compound; system; method; remark; result
clean TiN (100) facet; "reaction C2H5S* + H2 → C2H6S + H* at a full inhibitor layer of diethyl sulfide (bound by Et2S → C2H5S* + C2H5*; 2.2 per nm²), 1.78 nm² supercell, gas pressure 10 Pa"; transition-state theory on optB88-vdW//r²SCAN+rVV10; r2SCAN+rVV10 missed its lab check on layers' densities and losses; "log10 of the site-normalized net reaction rate in s⁻¹ at 150 °C, with competing channels neglected -13.0; log10 of the site-normalized net reaction rate in s⁻¹ at 250 °C, with competing channels neglected -9.2; log10 of the site-normalized net reaction rate in s⁻¹ at 350 °C, with competing channels neglected -6.6; log10 of the site-normalized net reaction rate in s⁻¹ at 450 °C, with competing channels neglected -4.7"
clean W(110) surface; "reaction [C6H5N]H* + HfCp(NMe2)3 → [C6H5N]Hf(C5H5)(NMe2)2* + HNMe2 (HfCp(NMe2)3 = (cyclopentadienyl)tris(dimethylamido)hafnium) at a full inhibitor layer of aniline (bound by aniline → C6H6N* + ½ H2; 2.7 per nm²), 1.48 nm² supercell, gas pressure 10 Pa"; transition-state theory on optB88-vdW//r²SCAN+rVV10; "not checked against measurements; with estimated vibrations"; "log10 of the site-normalized net reaction rate in s⁻¹ at 150 °C, with competing channels neglected -12.3; log10 of the site-normalized net reaction rate in s⁻¹ at 250 °C, with competing channels neglected -11.3; log10 of the site-normalized net reaction rate in s⁻¹ at 350 °C, with competing channels neglected -10.6"
aminated monoclinic HfO2(001), with 3.8 bridging NH2 and 3.8 bridging OH per nm²; reaction O-H* + Ru(tmm)(CO)3 → O-Ru(CO)3(tmm·H)* (Ru(tmm)(CO)3 = tricarbonyl(trimethylenemethane)ruthenium), 1.06 nm² cell, gas at 10 Pa; transition-state theory on r²SCAN+rVV10; "this method missed its lab check on sticking probabilities; a lower path may exist; a lower, reacted state exists; crowded by its periodic images; the slab has a lower form; with estimated vibrations"; "log10 of the site-normalized net reaction rate in s⁻¹ at 150 °C, with competing channels neglected -22.2; log10 of the site-normalized net reaction rate in s⁻¹ at 250 °C, with competing channels neglected -17.9; log10 of the site-normalized net reaction rate in s⁻¹ at 350 °C, with competing channels neglected -15.0; log10 of the site-normalized net reaction rate in s⁻¹ at 450 °C, with competing channels neglected -12.8"
amorphous Al2O3 with 7.2 OH per nm²; "reaction O-H* + MoO2(acac)2 → O-MoO2(acac)* + Hacac (MoO2(acac)2 = bis(acetylacetonato)dioxomolybdenum) at a full inhibitor layer of aniline (bound by aniline + OH* → C6H6N* + H2O; 4.5 per nm²), less one molecule per cell,, 1.11 nm² cell, gas at 10 Pa"; transition-state theory on r²SCAN+rVV10; "not checked against measurements; a higher saddle may lie on the way; crowded by its periodic images; from a constrained structure, not a true saddle; one patch of a glass that a learned potential made; the slab has a lower form; the top may be a constrained point on the way into the layer; with estimated vibrations"; "log10 of the site-normalized net reaction rate in s⁻¹ at 150 °C, with competing channels neglected -36.6; log10 of the site-normalized net reaction rate in s⁻¹ at 250 °C, with competing channels neglected -30.4; log10 of the site-normalized net reaction rate in s⁻¹ at 350 °C, with competing channels neglected -26.2"
a-SiO2 (4.1 OH/nm²); "reaction O-H* + Ru(acac)3 → O-Ru(acac)2* + Hacac (Ru(acac)3 = tris(acetylacetonato)ruthenium) at a full inhibitor layer of bis(dimethylamino)dimethylsilane (bound by SiMe2(NMe2)2 + H* → SiC4H12N* + C2H7N; 2.1 per nm²), less one molecule per cell,, 1.45 nm² supercell, gas pressure 10 Pa"; transition-state theory on HSE06-D3(BJ)//r²SCAN+rVV10; "not checked against measurements; one patch of a glass that a learned potential made; the reference layer relaxed to a lower form; the slab has a lower form; with estimated vibrations"; log10 of the site-normalized net reaction rate in s⁻¹ at 150 °C, with competing channels neglected -5.7
bare Ru(0001); "reaction Hf(NMe2)4 → C8H23HfN4* + H* (by C-H scission; Hf(NMe2)4 = tetrakis(dimethylamido)hafnium) at a full inhibitor layer of 1-octanethiol (bound by OctSH → C8H17S* + ½ H2; 5.7 per nm²), 1.57 nm² cell, gas at 10 Pa"; transition-state theory on rev-vdW-DF2//r²SCAN+rVV10; "not checked against measurements; a structure isn't fully relaxed; from a constrained structure, not a true saddle; the final products' energy is unknown; the inhibitors move aside, over an unknown barrier; with estimated vibrations"; "log10 of the site-normalized net reaction rate in s⁻¹ at 150 °C, with competing channels neglected -76.0; log10 of the site-normalized net reaction rate in s⁻¹ at 250 °C, with competing channels neglected -62.8; log10 of the site-normalized net reaction rate in s⁻¹ at 350 °C, with competing channels neglected -53.7"
clean Cu(111) surface; "reaction [C4H9S]* + Ru(tmm)(CO)3 → [C4H9S]Ru(tmm)(CO)2* + CO (Ru(tmm)(CO)3 = tricarbonyl(trimethylenemethane)ruthenium) at a full inhibitor layer of butanethiol (bound by BuSH → C4H9S* + ½ H2; 6.1 per nm²), less one molecule per cell,, 1.48 nm² supercell, gas pressure 10 Pa"; transition-state theory on rev-vdW-DF2//r²SCAN+rVV10; "not checked against measurements; a higher saddle may lie on the way; from a constrained structure, not a true saddle; with estimated vibrations"; "log10 of the site-normalized net reaction rate in s⁻¹ at 150 °C, with competing channels neglected -33.2; log10 of the site-normalized net reaction rate in s⁻¹ at 250 °C, with competing channels neglected -27.1; log10 of the site-normalized net reaction rate in s⁻¹ at 350 °C, with competing channels neglected -22.9"
Si0.5Ge0.5(100)-2×1 surface with one hydrogen atom bonded to each end of every dimer; reaction Ge-H* + GeCl4 → Ge-Cl* + GeHCl3, 1.22 nm² supercell, gas pressure 10 Pa; transition-state theory on HSE06-D3(BJ)//r²SCAN+rVV10; "r2SCAN+rVV10 missed its lab check on sticking probabilities; a lower path may exist; one random arrangement of the alloy"; "log10 of the site-normalized net reaction rate in s⁻¹ at 150 °C, with competing channels neglected -8.3; log10 of the site-normalized net reaction rate in s⁻¹ at 250 °C, with competing channels neglected -6.6; log10 of the site-normalized net reaction rate in s⁻¹ at 350 °C, with competing channels neglected -5.5; log10 of the site-normalized net reaction rate in s⁻¹ at 450 °C, with competing channels neglected -4.6"